{"formula": "Ni9U2Y", "sg": "R-3m, rhombohedral", "xc": "r2SCAN, with independent particles", "193 nm k value of the film": 2.18, "film n at 193 nm": 1.16}
{"formula": "InMoO3", "sg": "P-1, triclinic", "xc": "r2SCAN+U", "maximum on-site magnetic moment [Bohr magnetons]": 1.62, "magnetic polarization J [T]": 0.09, "FM stabilisation energy against the most favourable competing order [meV per magnetic atom]": -36.5}
{"formula": "AuBaSn", "sg": "Imm2, orthorhombic", "xc": "r2SCAN+rVV10", "shear modulus G [GPa]": 28, "Young's modulus of elasticity [GPa]": 70}
{"formula": "MgFeGaO4", "sg": "P4122", "xc": "r2SCAN+U", "shear modulus G [GPa]": 95, "Young's modulus of elasticity [GPa]": 245}
{"formula": "La2ReO5", "sg": "I4/m", "case": "temperature: 300, mass of: O, mass: 7.4", "xc": "Boltzmann equation in r2SCAN, with O's mass set to 7.4", "off-diagonal share of the phonon thermal conductivity at 300 K from r2SCAN Boltzmann transport with one atomic species assigned a different mass [%]": 4.49, "Γ_4ph/Γ_total of heat-carrying phonons at 300 K (r2SCAN, BTE, mass of one element changed) [%]": 4.7, "Λ_50 at 300 K (phonon BTE, r2SCAN, mass of one element changed) [nm]": 74.2, "a-axis lattice thermal conductivity κ_lat at 300 K with mass substitution on one element (r2SCAN, phonon BTE) [W m-1 K-1]": 8.10, "b-axis lattice thermal conductivity at 300 K (BTE, r2SCAN) with the atomic mass of one element changed [W m-1 K-1]": 8.10, "κ_ph ∥ c (300 K, phonon BTE, DFT-r2SCAN, modified mass for one element) [W m-1 K-1]": 8.23}
{"formula": "Cd2Te3Zn", "sg": "Cc, monoclinic", "xc": "AMSET without the carriers' screening of phonons (r2SCAN's bands fitted to HSE06's, with spin-orbit coupling)", "μ_n at 600 K from AMSET [cm2/V·s]": 240, "maximum n-type power factor at 600 K (AMSET) [μW/(cm K²)]": 4.8, "AMSET thermopower at n = 10¹⁹ cm⁻³ and T = 600 K [μV K⁻¹]": -133, "maximum n-type thermoelectric figure of merit at 600 K for an assumed κ_L": 0.24, "electron mobility μ_e at 600 K along the second-highest-mobility axis (AMSET) [cm2/V·s]": 237, "polar optical phonon scattering rate of electrons in the pure crystal at 600 K [per ps]": 57.6}
{"formula": "CuPt-ordered Ga2AsP", "sg": "R3m", "xc": "r2SCAN", "density [g/cc]": 4.74, "energy above the convex hull of competing phases [meV atom⁻¹]": 10, "E_coh per atom [eV atom⁻¹]": 3.46}
{"formula": "BaNbO6SrZr", "sg": "F-43m, cubic", "xc": "HSE06", "formation energy per atom [eV atom⁻¹]": -3.11}
{"formula": "Cr2Li5O10V3", "sg": "P-1, triclinic", "xc": "r2SCAN+U", "V/N [Å^3/atom]": 8.8}
{"formula": "P10Si7Sr", "sg": "P1, triclinic", "xc": "r2SCAN", "V/N [Å^3/atom]": 20.3}
{"formula": "chalcopyrite AlCuTe2", "case": "temperature: 600, bands: hse06, doping: 19", "xc": "Boltzmann transport at a constant relaxation time (r2SCAN's bands fitted to HSE06's, with spin-orbit coupling)", "CRTA Seebeck coefficient α at n_h = 10¹⁹ cm⁻³ and T = 600 K [μV K⁻¹]": 361, "conductivity mass of holes (p = 10¹⁹ cm⁻³, T = 600 K) [mₑ]": 0.54, "Fermi surface complexity factor at a hole concentration of 10¹⁹ cm⁻³ and 600 K": 1.9, "p-type power factor maximised over carrier concentration at 600 K for a 10 fs scattering time [μW/(cm K²)]": 18.8, "(S²σ)_max for hole doping along the highest-PF axis (CRTA, τ = 10 fs, T = 600 K) [μW/(cm K²)]": 19.1, "p-type power factor anisotropy at 600 K (best-axis peak over worst-axis value at the same doping)": 1.0}
{"formula": "Li3Mg4Ni", "sg": "P4/mmm, tetragonal", "case": "spin-orbit: if heavy", "xc": "phonons alone in r2SCAN, at 300 K", "phonon-limited electrical resistivity at 300 K (r2SCAN, including any spin-orbit correction) [μΩ·cm]": 9.63, "electron mean free path λ at 300 K (r2SCAN, with any SOC correction) [nm]": 12.6}
{"formula": "PTeO5", "sg": "Pnma", "xc": "r2SCAN, from the Fermi surface", "mean plasma energy ħω_p [eV]": 2.49}
{"formula": "Ge7Ni4Sc4", "sg": "I4/mmm, tetragonal", "xc": "r2SCAN, from the optical spectrum", "plasma frequency of the Drude term [eV]": 2.39}
{"formula": "AgAlSnTe4", "sg": "I-4, tetragonal", "xc": "HSE06", "V/N [Å^3/atom]": 34.0}
{"formula": "CdI2-type S2Si", "xc": "r2SCAN+rVV10", "κ_L along the highest-κ direction at 300 K (r2SCAN, BTE) [W m-1 K-1]": 35.60}